Computed values

crystal; space group; theory; remark; result
NaNdO8W2; I-4; HSE06 hybrid DFT; 4f levels left out; theoretical band gap 5.64 eV
CsGdCdSe3; Cmcm; r2SCAN with the gap of HSE06, with independent particles; -; "film k at 193 nm 1.54; n_film(193 nm) 2.12"